Calculated properties

non-polar orthorhombic (Pbcn) Hf0.5Zr0.5O2 with Zn on 3.12% of the cation sites and W on 3.12% of the cation sites, stress-free, one quasi-random Hf15Zr15ZnWO64 cell by r2SCAN+rVV10 => effective coordination of W atoms 5.7, average bond length of W 1.912 Å, effective coordination of O atoms 2.8, average bond length of O 2.075 Å